optB88-vdW//rev-vdW-DF2 predicts that the bond scission of adsorbed CH₃C(CH₃)NH₂ that gives CH₃C(CH₃)NH* and H* on rhodium (111) (remark: not checked against measurements) has a reaction energy for separately adsorbed reactants and products of 0.02 eV.
r2SCAN meta-GGA gives a Ga atom (bonded to 4 O; 3.69 Å from the defect) at an O vacancy (charge +2; the missing O was bonded to 4 In; nearest metals In at 2.1 Å, In at 2.2 Å, In at 2.5 Å, In at 2.7 Å and Ga at 3.7 Å) in amorphous In-Ga oxide (In:Ga = 1:1) (remark: such values missed their lab check; a learned potential made the glass) a C_Q (e²qQ/h) of ⁷¹Ga of 13.3 MHz and a η (EFG) of 0.67.
HISS predicts that near-interface oxygen vacancy in a-HfO₂/a-Al₂O₃ (5.5 Å into the amorphous HfO2 from interface 1, total charge 0, reaction: the O vacancy + H2 → 2 H on its cations) (remark: one path at one site in one model; may include a change elsewhere in the stack; not checked against measurements) has an energy of the reaction-path end point relative to the neutral site and H₂ at infinite separation of -1.47 eV.
r2SCAN+rVV10 predicts that wz-AlN with a cation-site Lu concentration of 25% (stress-free, one quasi-random Al36Lu12N48 cell) (remark: this method missed its lab check) has an ion-clamped dielectric constant perpendicular to c of 4.83 and a high-frequency dielectric constant parallel to the c axis of 5.00.
r2SCAN+rVV10 with HSE06 band edges gives Na_Sb in orthorhombic Sb₂Se₃ (Pnma, no. 62) (on the 4c site with 6 Se neighbours at a mean 2.95 Å) a zero-phonon line (ZPL) for hole capture at q = -1 of 0.71 eV, a lattice reorganization energy λ (h⁺ capture, initial q = -1) of 0.43 eV, an average phonon energy ⟨ħω⟩ for hole trapping at a defect of charge -1 of 3 meV, a lower-bound Huang-Rhys factor for capture of a hole by the defect with charge -1 of 126.7 and a ΔE_b (classical, nonradiative hole capture, q = -1) of 0.05 eV.
transition-state theory on ωB97M(2)//PBE0-D3(BJ) gives the gas-phase reaction Ti(NiPr2)(OMe)3 → Ti(NHiPr)(OMe)3 + propene (remark: not checked against measurements) a common logarithm of the unimolecular rate coefficient in the high-pressure limit (s⁻¹), 200 °C of -18.6, a common logarithm of the unimolecular rate coefficient in the high-pressure limit (s⁻¹), 300 °C of -13.1 and a common logarithm of the unimolecular rate coefficient in the high-pressure limit (s⁻¹), 400 °C of -9.2.
r2SCAN with a full core hole gives an O atom (neighbours Ga at 1.81 Å (which has 4 O), Ga at 1.92 Å (5 O), In at 2.19 Å (6 O); 1.67 Å from the defect) at an O vacancy (charge +2; the missing O was bonded to 3 Ga; nearest metals Ga at 2.0 Å, Ga at 2.1 Å, Ga at 2.2 Å, Zn at 2.7 Å and Zn at 3.1 Å) in amorphous In-Ga-Zn oxide (In:Ga:Zn = 1:2:1) (1 eV broadening, energy scale calibrated to ZnO's measured peak) (remark: such values missed their lab check; a learned potential made the glass) an O K-edge absorption threshold (taken at a cross-section of 0.25 Mb) of 532.38 eV, a spectral centroid E_c of the oxygen K-edge absorption in the range 528 to 548 eV of 538.58 eV, an O K-edge XAS peak position (1st of 3 peaks) of 534.0 eV, an E_peak (O K-edge XAS, 2nd of 3 peaks) of 540.3 eV and a position of the 3rd of 3 oxygen K-edge X-ray absorption peaks of 542.8 eV.
RPBE ΔSCF on r2SCAN+rVV10 geometries predicts that a Cl atom (in Cl3MoO; bonded to Mo, and to Ni of the surface; one of 2 alike) of reacted MoOCl4 (split into Cl3MoO (on Ni and Si) and Cl (on Si)) on clean (010)-oriented NiSi surface (Pnma convention, b shorter than a and c) (coverage 0.89 per nm²) (remark: its lab check passed, but had no case like this; the thin slab distorts; the surface is metastable, as it has a lower form; other products may be lower) has a Cl 2p3/2 BE (vs. E_F, one-point calibration to experiment) of 198.15 eV.
RPBE + a wind-force scattering model gives the jump of one matrix molybdenum atom into an adjacent vacant molybdenum site in Al₈Mo₃ (C2/m, no. 12) (3.68 Å jump with fractional vector 0.09, 0, -0.34, from the 2a Mo site to the 4i Mo site, cell with β = 101°) (remark: the same calculation in r2SCAN missed its lab check; the scattering model may not suit this case; may be far off, as the crystal has few carriers; another atom leaves its site on the way; the calculated sign isn't robust; its sign is often wrong in transition metals) an electromigration wind-force coefficient K, Z*_wind × ρ, with j parallel to the jump vector (negative = force in the direction of electron flow) of 758 μΩ·cm.
HSE06-D3(BJ)//r2SCAN+rVV10 gives the etch step *NH + HF(g) → F (on 1 Ga) + *NH-H (HF splitting its H-F bond) on (101̄0) face of GaN with one F adsorbed on each topmost Ga site and one H on each topmost N site (0.99 nm² cell) (remark: not checked against measurements) an E_ads = E(surface + reactant) − E(surface) − E(reactant) of -0.54 eV and an energy of the product state with respect to the non-interacting reactants of 0.93 eV.
r2SCAN with HSE06 band edges predicts that Sb_Sr in Aurivillius-phase SrBi₂Ta₂O₉ (Cmc2₁, no. 36) has a zero-phonon line for electron capture in charge state +3 of 1.90 eV, a lattice relaxation energy for electron capture by the +3 charge state of 1.71 eV, an average vibrational quantum for electron capture by a centre of charge +3 of 50 meV, a Huang–Rhys factor (lower bound) for electron capture in the +3 charge state of 34.0 and a classical nonradiative multiphonon (NMP) barrier for electron capture in charge state +3 of 0.01 eV.
HSE06 on r2SCAN geometries predicts that an O atom (bonded to 3 In and 1 Ga; 3.69 Å from the defect) at interstitial H (charge +1; as a hydroxyl; nearest metals Ga at 2.4 Å, In at 2.5 Å, Ga at 2.5 Å, In at 2.5 Å and In at 2.6 Å) in amorphous In-Ga oxide (In:Ga = 3:1) (remark: such values missed their lab check; a learned potential made the glass; the structure isn't a minimum in HSE06) has a ¹⁷O quadrupole coupling constant (C_Q) of 2.99 MHz.